TaNCl3 adsorbed on N-terminated ε-TaN(10-11) by rev-vdW-DF2 (remark: this method missed its lab check) → formation energy w.r.t. Ta(s) + HCl(g) + NH₃(g) + H₂(g) -7.22 eV
Al(acac) adsorbed on Al-terminated θ-CuAl2(001), acac: acetylacetonate by RPBE//rev-vdW-DF2 (remark: the same calculation in rev-vdW-DF2 missed its lab check; the surface itself rearranges) → formation energy w.r.t. Al(s) + CH₄(g) + H₂O(g) + H₂(g) 5.29 eV
CHNH2 adsorbed on Si-terminated ZrSi2(021) (axes c < a < b) by RPBE//rev-vdW-DF2 (remark: the same calculation in rev-vdW-DF2 missed its lab check) → formation energy referenced to gas-phase CH₄, NH₃ and H₂ 1.50 eV
Al(acac)Cl adsorbed on Al-terminated RuAl(100), acac: acetylacetonate by RPBE//rev-vdW-DF2 (remark: the same calculation in rev-vdW-DF2 missed its lab check) → formation energy (reference states: Al(s), CH₄(g), H₂O(g), HCl(g), H₂(g)) 2.63 eV
O atom adsorbed on Ir(111) at a F precoverage of 13.6 nm⁻², slab area 1.03 × 10⁻¹⁴ cm² per cell by optB88-vdW//rev-vdW-DF2 (remark: the same calculation in rev-vdW-DF2 missed its lab check on clean surfaces) → formation energy w.r.t. H₂O(g) + H₂(g) 1.35 eV, E_ads − E_ads(clean surface), positive if weaker 0.95 eV
Ti(CH3NCH2)(N(CH3)2) adsorbed on Al-terminated γ-TiAl(110) by optB88-vdW//rev-vdW-DF2 (remark: the same calculation in rev-vdW-DF2 missed its lab check) → formation energy w.r.t. Ti(s) + CH₄(g) + NH₃(g) + H₂(g) 1.21 eV
F interstitial in an amorphous In-Zn mixed oxide (In:Zn = 1:3 by moles of metal), site occupied as fluoride at defect charge -1, Zn cations 2.09, 2.10 and 2.21 Å from F, electron chemical potential at the CBM, ½F₂ reference state by HISS (remark: a learned potential made the glass; not checked against measurements; one site in one model) → E_f (q = -1) -3.41 eV
F on O's site in amorphous InGaZnO4, at an O site originally bonded to Ga at 1.86 Å, Zn at 1.97 Å, In at 2.21 Å, Fermi level at the conduction band minimum, against ½F2 and ½O2 by HSE06 hybrid DFT (remark: a learned potential made the glass; not checked against measurements; one site in one model) → E_f (q = +1) -0.66 eV
amorphous In-Zn-O (In:Zn = 1:2) containing one interstitial N₂ molecule, at a site beside a void where it rests at charge 0 as an N2 molecule, with N bonded to Zn at 2.07 Å, and N bonded to In at 2.62 Å, Fermi level at the conduction band minimum, against N2 gas by HSE06 (relaxed in HSE06) (remark: a learned potential made the glass; not checked against measurements; without dispersion; one site in one model) → E_f (q = 0) 1.49 eV
atomic W adsorbed on W(110) by RPBE//rev-vdW-DF2 (remark: the same calculation in rev-vdW-DF2 missed its lab check) → formation energy with solid elemental W as reference 1.20 eV
vacant N site near the junction of Si₄O₅N₂ with the (001) surface of Si, 2.1 Å into a-Si₄O₅N₂ from interface 1, 3 Si neighbors, EF = E_VBM(Si), N₂ molecule reference by HSE06 hybrid DFT (remark: one site in one model; the defect moves or rebonds away from this site; not converged with the cell's size; not checked against measurements) → E_f (q = 0) 3.68 eV
N on O's site in amorphous In-Zn oxide (In:Zn = 1:1), at an O site originally bonded to Zn at 1.93 Å, In at 2.11 Å, In at 2.13 Å, In at 2.62 Å, Fermi level at the conduction band minimum, against ½N2 and ½O2 by HISS (remark: a learned potential made the glass; not checked against measurements, and a related check on crystals missed; one site in one model) → E_f (q = +1) 6.01 eV, E_f (q = -1) 3.84 eV
CH(O)CH₂CHCHCHCH ring adsorbed on Rh(111) by rev-vdW-DF2 (remark: this method missed its lab check) → formation energy referenced to gas-phase H₂O, CH₄ and H₂ 5.19 eV
CH2CCHC adsorbed on Co/Si-terminated CoSi(100) by optB88-vdW//rev-vdW-DF2 (remark: the same calculation in rev-vdW-DF2 missed its lab check) → formation energy w.r.t. CH₄(g) + H₂(g) 4.87 eV
CH₂NC/Cu(111) adsorption system by r²SCAN+rVV10//rev-vdW-DF2 (remark: the same calculation in rev-vdW-DF2 missed its lab check) → formation energy referenced to gas-phase CH₄, NH₃ and H₂ 4.54 eV
single F-for-O substitution in an amorphous oxide with cation composition In:Ga:Zn = 1:2:1, mean over sites, EF = Ec, versus ½F₂ and ½O₂ by HSE06 (relaxed in HSE06) (remark: a learned potential made the glass; not checked against measurements; some of its traps are shallow in r2SCAN, and may ionise in a larger cell) → E_f (q = -1) 0.26 eV
interstitial O in a non-crystalline In-Ga-Zn mixed oxide (In:Ga:Zn = 2:3:1 by moles of metal), where, in charge state 0, a peroxide bond joins an O with 2.11 and 2.17 Å bonds to In and an O with 2.12 and 2.12 Å bonds to In, EF at the conduction band bottom, referenced to half the energy of O₂ by HSE06 (relaxed in HSE06) (remark: a learned potential made the glass; not checked against measurements, and a related check on crystals missed; one site in one model) → E_f (q = 0) 1.31 eV, E_f (q = -2) -1.40 eV
TiCp(NH)Cl3 adsorbed on N/Ti-terminated TiN(100) by RPBE//rev-vdW-DF2 (remark: the same calculation in rev-vdW-DF2 missed its lab check) → formation energy (reference states: Ti(s), CH₄(g), HCl(g), NH₃(g), H₂(g)) 1.05 eV
H interstitial in an amorphous In-Ga mixed oxide (In:Ga = 2:1 by moles of metal), mean over sites, Fermi level at the conduction band minimum, against ½H₂ by r2SCAN meta-GGA (remark: a learned potential made the glass; not checked against measurements; some of its traps are shallow in r2SCAN, and may ionise in a larger cell) → E_f (q = -1) 1.22 eV
O interstitial in an amorphous Ga-Zn mixed oxide (Ga:Zn = 2:1 by moles of metal), site with a peroxide local minimum at q = 0, O–cation distances 1.85 Å (Ga) and 1.97 Å (Ga) at one end, 2.03 Å (Zn) and 2.13 Å (Ga) at the other, EF = E_VBM + Eg, w.r.t. ½O₂ by HISS (remark: a learned potential made the glass; not checked against measurements, and a related check on crystals missed; a single hole may be bound too weakly; one site in one model) → E_f (q = -1) 0.26 eV
CH₃C(C)NH₂/Co(0001) adsorption system by RPBE//rev-vdW-DF2 (remark: the same calculation in rev-vdW-DF2 missed its lab check) → formation energy referenced to gas-phase CH₄, NH₃ and H₂ 4.14 eV
SiCl adsorbed on Si-terminated t-WSi₂(112) by r²SCAN+rVV10//rev-vdW-DF2 (remark: the same calculation in rev-vdW-DF2 missed its lab check) → formation energy referenced to gas-phase SiH₄, HCl and H₂ -1.16 eV
absorbed moisture (a single H2O, molecular or as two -OH groups) in amorphous indium-gallium-zinc oxide with a metal atom ratio of 1:3:2, at a site beside a void where it rests at charge 0 as two hydroxyls, with O bonded to Zn at 2.09 Å, In at 2.27 Å, In at 2.31 Å, and O bonded to Ga at 2.00 Å, Ga at 2.05 Å, Fermi level at the conduction band minimum, against water vapour by HISS (remark: a learned potential made the glass; not checked against measurements, and a related check on crystals missed; without dispersion; one site in one model) → E_f (q = 0) -0.25 eV
near-interface oxygen vacancy in a-HfO₂/a-InGaZnO₄, distance to interface 1 = 0.7 Å, in a-InGaZnO₄, neighbors 1 × Hf, 1 × In, 1 × Zn, EF − E_VBM(a-InGaZnO₄) = 0, μ from the O₂ molecule by HSE06 hybrid DFT (remark: one site in one model; not checked against measurements) → E_f (q = 0) 3.94 eV
ScBr(ads) on (Al,Sc)-terminated Al₃Sc(111) with N preadsorbed at 12.1 nm⁻², slab area 1.16 × 10⁻¹⁴ cm² per cell by RPBE//rev-vdW-DF2 (remark: the same calculation in rev-vdW-DF2 missed its lab check on clean surfaces; the surface itself rearranges; the layer rearranges into a higher form than its reference, and a lower one may exist; the layer has a lower arrangement that the search missed; may include a further rebuilding of the surface) → formation energy (reference species: Sc(s), HBr(g), H₂(g)) -4.53 eV, E_ads − E_ads(clean surface), positive if weaker -2.50 eV
O vacancy near the interface of a-Al₂O₃ on In₂O₃(001) in the bixbyite (Ia-3) structure, 1.2 Å into the amorphous Al2O3 from interface 1, at a site bonded to 2 Al + 1 In, Fermi level at the VBM of bixbyite In2O3, against O2 molecules by HISS (remark: one site in one model; a lower structure may be missing; not checked against measurements) → E_f (q = +2) -3.24 eV
Ru(CO)₂/Ru(0001) adsorption system by r²SCAN+rVV10//rev-vdW-DF2 (remark: the same calculation in rev-vdW-DF2 missed its lab check) → formation energy w.r.t. Ru(s) + CH₄(g) + H₂O(g) + H₂(g) 3.03 eV
H* on Mo(110) with 10.7 pre-adsorbed H* per nm², slab area 1.12 × 10⁻¹⁴ cm² per cell by r²SCAN+rVV10//rev-vdW-DF2 (remark: the same calculation in rev-vdW-DF2 missed its lab check on clean surfaces) → ΔEf (vs. H₂(g)) -0.75 eV, E_ads − E_ads(clean surface), positive if weaker 0.07 eV
Si vacancy near the interface of SiO2 on Si(001) under 1.5% biaxial compression, distance to interface 1: 2.1 Å, within Si, site coordination: 4 Si, Fermi level: Si VBM, reference phase: Si by HISS (remark: one site in one model; not checked against measurements) → E_f (q = +1) 1.81 eV, E_f (q = 0) 2.44 eV, E_f (q = -1) 3.33 eV, E_f (q = -2) 4.62 eV
interstitial O in amorphous In-Ga-Zn oxide (In:Ga:Zn = 3:1:1), at a site where it rests at charge 0 as a peroxide ion, with O bonded to In at 2.26 Å, In at 2.29 Å, In at 2.31 Å, and O bonded to In at 2.27 Å, In at 2.28 Å, Fermi level at the conduction band minimum, against ½O2 by HISS (remark: a learned potential made the glass; not checked against measurements, and a related check on crystals missed; one site in one model) → E_f (q = 0) 0.52 eV, E_f (q = -2) -0.58 eV
NH adsorption on Ni-terminated δ-Ni₂Si(100), axes ordered b < a < c by rev-vdW-DF2 (remark: this method missed its lab check) → formation energy w.r.t. NH₃(g) + H₂(g) 0.09 eV
Mo₂N(001) slab (β phase, Mo/N termination) with MoO(NH₃)Cl₄ adsorbed by r²SCAN+rVV10//rev-vdW-DF2 (remark: the same calculation in rev-vdW-DF2 missed its lab check) → formation energy (reference states: Mo(s), HCl(g), NH₃(g), H₂O(g), H₂(g)) -7.48 eV